Simulation summary

DFT (r2SCAN) gives a sheet of BN (space group No. 187) (1 monolayer) (remark: doubtful: it includes the strain energy of another functional's geometry) an enthalpy of formation of -1.36 eV atom⁻¹.
DFT (PBE) predicts that a sheet of Pt₂Ta₂S₆TeSe has a calculated electronic band gap of 0.00 eV.
DFT (r2SCAN) predicts that CaCd3C4O12 (space group P-1) has an average volume per atom of 12.1 Å3/atom.
DFT (PBE) predicts that a substitutional Se impurity at the Cl site (Se_{Cl}) (next to 3 Ca and 3 Sr) in Ca₂SrBaN₂Cl₂ (space group No. 160) (1 out of 8) has an a-axis length of 3.839 Å, a c lattice constant of 42.25 Å, a ⟨d_NN⟩ (dopant site, 6-fold coordination) of 3.009 Å and a relative change in mean atomic volume of 0.591 %.
DFT-LDA gives a sheet of ZnSnS₂ (space group No. 160) (2L) (remark: doubtful) a VBM depth below vacuum of 5.66 eV.
DFT (PBE) gives a substitutional Ni impurity at the Pd site (Ni_{Pd}) in PdPt₅Si₃ (space group No. 5) (1 out of 4) a substitution energy E_sub of 0.36 eV.
SevenNet-0 (machine-learned potential) predicts that NiPdB (space group No. 31) has a lowest q = 0 optical phonon frequency ν_opt (minus sign if imaginary) of 87.38 cm⁻¹.
DFT (PBEsol) gives Pb₄Cs₄BrCl₁₁ (space group No. 6) an avg. NN distance (Br) of 2.992 Å and an avg. NN distance (Cl) of 2.835 Å.
SCAN gives NbYO₄ (space group No. 13) (remark: doubtful: it includes the strain energy of another functional's geometry) an enthalpy of formation of -3.56 eV atom⁻¹.
DFT (r2SCAN) gives the (100) surface of TaNb3V2C6 (space group C2/m) (13.8 Å film) a work function of 4.06 eV.
optB88-vdW predicts that a substitutional Sb impurity at the S site (Sb_{S}) (next to 3 W) in WTaS₄ (space group No. 187) (x_Sb = 25%) has a density of states within about 0.4 eV of the Fermi energy of 0.652 states/eV per atom.
DFT (PBEsol) predicts that the (112̄0) surface of Cu₂La (space group No. 191) (6.4 Å thin film) has an E_surf of 1.31 J m⁻².
PBE+D3(BJ) predicts that MoTiPdSe₆ (space group No. 8) has an enthalpy of formation of -0.60 eV atom⁻¹.
DFT (PBE) predicts that the (112̄0) surface of Cd₂PI (space group No. 156) (6.5 Å thin film) has a VBM depth below vacuum of 5.26 eV.
PBE+D3(BJ) gives a sheet of Sb₄SSe₂Te₃ (space group No. 8) (3L) an average nearest-neighbor distance of 2.875 Å, a thickness between the outermost atoms of 26.72 Å and an average interlayer distance d of 9.701 Å.
MACE-MPA-0 (machine-learned potential) gives a substitutional Sb impurity at the Sn site (Sb_{Sn}) (site 1 of 2) in SnGeSiN₄ (space group No. 6) (1 out of 4) a substitution energy E_sub of 0.87 eV.